Computed values

HSE06 on r2SCAN geometries predicts that an In atom (bonded to 5 O; to 6 O without the defect; 2.57 Å from the defect) at an O vacancy (charge 0; the missing O was bonded to 4 In; nearest metals In at 1.8 Å, In at 2.1 Å, In at 2.4 Å, In at 2.6 Å and In at 3.8 Å) in amorphous oxide with a metal composition of In:Ga:Zn = 3:1:1 (remark: such values missed their lab check, which had only other elements; a learned potential made the glass) has a quadrupole coupling C_Q of ¹¹⁵In of -216 MHz. r2SCAN meta-GGA predicts that an In atom (bonded to 6 O; 3.29 Å from the defect) at interstitial H (charge -1; as H on metal; nearest metals In at 1.9 Å, In at 2.1 Å, In at 2.9 Å, In at 3.3 Å and In at 3.4 Å) in amorphous In2O3 (remark: such values missed their lab check, which had only other elements; a learned potential made the glass; usually not the lowest form at this charge) has a quadrupole coupling C_Q of ¹¹⁵In of -175 MHz and a field-gradient asymmetry η of 0.69. LAK on r2SCAN geometries gives an In atom (bonded to 5 O; to 6 O without the defect; 2.46 Å from the defect) at an O vacancy holding one H (charge -1; as H on metal; the missing O was bonded to 4 In; nearest metals In at 2.0 Å, In at 2.2 Å, In at 2.3 Å, In at 2.6 Å and Zn at 3.5 Å) in amorphous oxide of In and Zn in the atomic ratio 2:1 (remark: such values missed their lab check, which had only other elements; a learned potential made the glass; it may ionize in a larger cell; metals trap two of the electrons, and in HSE06 such forms are almost never as stable as charge +1) a quadrupole coupling C_Q of ¹¹⁵In of -115 MHz. HSE06 on r2SCAN geometries gives an In atom (bonded to 6 O; 3.28 Å from the defect) at interstitial H (charge +1; as a hydroxyl; nearest metals In at 2.5 Å, In at 2.5 Å, In at 2.8 Å, In at 3.0 Å and In at 3.3 Å) in amorphous In-Ga-Zn oxide (In:Ga:Zn = 4:1:1) (remark: such values missed their lab check, which had only other elements; a learned potential made the glass) a quadrupole coupling C_Q of ¹¹⁵In of -255 MHz. HSE06 on r2SCAN geometries predicts that an In atom (bonded to 5 O and 1 H; to 6 O without the defect; 1.93 Å from the defect) at an O vacancy holding two H (charge 0; as two H on metals; the missing O was bonded to 3 In; nearest metals In at 1.9 Å, In at 2.1 Å, In at 2.3 Å, In at 3.1 Å and Ga at 3.4 Å) in amorphous oxide with a metal composition of In:Ga:Zn = 2:1:1 (remark: such values missed their lab check, which had only other elements; a learned potential made the glass) has a quadrupole coupling C_Q of ¹¹⁵In of -103 MHz. r2SCAN with semicore states gives an In atom (bonded to 6 O at 2.05 to 2.38 Å) in amorphous oxide with a metal composition of In:Ga:Zn = 2:1:3 (undefected host, quenched structure no. 7) (remark: such values missed their lab check, which had only other elements; a learned potential made the glass; the sign means little, as η is near 1) a quadrupole coupling C_Q of ¹¹⁵In of -156 MHz. r2SCAN meta-GGA predicts that an In atom (bonded to 5 O; 3.40 Å from the defect) at an O vacancy with one H 3.0 Å away (charge -1; as H on metal; the missing O was bonded to 3 Ga; the metals nearest to the vacant site are Ga at 1.4 Å, Ga at 1.7 Å, Ga at 2.2 Å, Ga at 3.5 Å and Ga at 3.5 Å) in amorphous oxide of In and Ga in the atomic ratio 1:5 (remark: such values missed their lab check, which had only other elements; a learned potential made the glass; metals trap two of the electrons, and in HSE06 such forms are almost never as stable as charge +1; includes a lasting rearrangement of the glass) has a quadrupole coupling C_Q of ¹¹⁵In of 158 MHz and a field-gradient asymmetry η of 0.81. HSE06 on r2SCAN geometries gives an In atom (bonded to 6 O; 3.47 Å from the defect) at interstitial H (charge -1; as H on metal; nearest metals In at 1.8 Å, In at 2.2 Å, Zn at 2.8 Å, In at 3.2 Å and Ga at 3.4 Å) in amorphous In-Ga-Zn oxide (In:Ga:Zn = 3:2:1) (remark: such values missed their lab check, which had only other elements; a learned potential made the glass; usually not the lowest form at this charge) a quadrupole coupling C_Q of ¹¹⁵In of 264 MHz. HSE06 on r2SCAN geometries predicts that an In atom (with a share of the trapped electrons; neighbours O at 2.17, 2.26, 2.30 and 2.36 Å; nearest metal Zn at 2.75 Å; 2.96 Å from the defect) at interstitial H (charge -1; as a hydroxyl; nearest metals In at 2.5 Å, In at 2.6 Å, Zn at 2.6 Å, Zn at 2.7 Å and Zn at 2.7 Å) in amorphous oxide with a metal composition of In:Ga:Zn = 3:1:2 (remark: such values missed their lab check, which had only other elements; a learned potential made the glass; metals trap two of the electrons, and in HSE06 such forms are almost never as stable as charge +1; includes a lasting rearrangement of the glass) has a quadrupole coupling C_Q of ¹¹⁵In of -256 MHz and a field-gradient asymmetry η of 0.81. LAK on r2SCAN geometries gives an In atom (bonded to 6 O; 3.81 Å from the defect) at an O vacancy holding one H (charge -1; as H on metal; the missing O was bonded to 2 In, 1 Ga and 1 Zn; nearest metals Ga at 1.8 Å, In at 2.1 Å, In at 2.2 Å, Zn at 2.2 Å and In at 3.5 Å) in amorphous oxide with a metal composition of In:Ga:Zn = 5:1:3 (remark: such values missed their lab check, which had only other elements; a learned potential made the glass; it may ionize in a larger cell; metals trap two of the electrons, and in HSE06 such forms are almost never as stable as charge +1) a quadrupole coupling C_Q of ¹¹⁵In of -169 MHz. r2SCAN meta-GGA gives an In atom (bonded to 6 O; 3.34 Å from the defect) at an O vacancy with one H 2.1 Å away (charge -1; as H on metal; the missing O was bonded to 2 In and 2 Zn; the metals nearest to the vacant site are Zn at 1.7 Å, In at 2.0 Å, Zn at 2.3 Å, In at 2.6 Å and Zn at 2.6 Å) in amorphous oxide of In and Zn in the atomic ratio 1:3 (remark: such values missed their lab check, which had only other elements; a learned potential made the glass; it may ionize in a larger cell; metals trap two of the electrons, and in HSE06 such forms are almost never as stable as charge +1) a quadrupole coupling C_Q of ¹¹⁵In of 133 MHz and a field-gradient asymmetry η of 0.03. LAK on r2SCAN geometries predicts that an In atom (bonded to 5 O at 2.09 to 2.17 Å) in amorphous oxide with a metal composition of In:Ga:Zn = 1:4:1 (undefected host, quenched structure no. 5) (remark: such values missed their lab check, which had only other elements; a learned potential made the glass) has a quadrupole coupling C_Q of ¹¹⁵In of 250 MHz. r2SCAN meta-GGA predicts that an In atom (bonded to 6 O; 3.03 Å from the defect) at an O vacancy holding two H (charge +2; as one H on metal and a hydroxyl; the missing O was bonded to 2 In and 1 Ga; nearest metals Ga at 1.8 Å, In at 2.3 Å, In at 2.9 Å, In at 3.7 Å and Ga at 3.7 Å) in amorphous In-Ga oxide (In:Ga = 1:1) (remark: such values missed their lab check, which had only other elements; a learned potential made the glass) has a quadrupole coupling C_Q of ¹¹⁵In of 166 MHz and a field-gradient asymmetry η of 0.44. LAK on r2SCAN geometries predicts that an In atom (bonded to 6 O; 3.92 Å from the defect) at an O vacancy with one H 3.7 Å away (charge -1; as H on metal; the missing O was bonded to 3 In; the metals nearest to the vacant site are In at 1.9 Å, In at 2.0 Å, In at 2.4 Å, In at 2.7 Å and Zn at 4.0 Å) in amorphous In-Zn oxide (In:Zn = 5:1) (remark: such values missed their lab check, which had only other elements; a learned potential made the glass; the structure isn't a minimum in HSE06; it may ionize in a larger cell; metals trap two of the electrons, and in HSE06 such forms are almost never as stable as charge +1) has a quadrupole coupling C_Q of ¹¹⁵In of 137 MHz. LAK on r2SCAN geometries gives an In atom (bonded to 6 O; 2.71 Å from the defect) at interstitial H (charge +1; as a hydroxyl; nearest metals In at 2.7 Å, Zn at 2.9 Å, In at 3.0 Å, Zn at 3.0 Å and In at 3.0 Å) in amorphous oxide with a metal composition of In:Ga:Zn = 2:2:1 (remark: such values missed their lab check, which had only other elements; a learned potential made the glass; includes a lasting rearrangement of the glass) a quadrupole coupling C_Q of ¹¹⁵In of -219 MHz. r2SCAN meta-GGA predicts that an In atom (bonded to 5 O and 1 H; to 6 O without the defect; 2.17 Å from the defect) at an O vacancy holding one H (charge +1; as H on metal; the missing O was bonded to 4 In; nearest metals In at 2.2 Å, In at 2.2 Å, In at 2.4 Å, In at 2.6 Å and In at 3.6 Å) in amorphous oxide of In and Ga in the atomic ratio 2:1 (remark: such values missed their lab check, which had only other elements; a learned potential made the glass) has a quadrupole coupling C_Q of ¹¹⁵In of 261 MHz and a field-gradient asymmetry η of 0.66.